Calculated properties

At the PET-OMAD-S (machine-learned potential) level, TiTaNbRu₃ (Amm2) shows a volume of 15.0 Å³ per atom.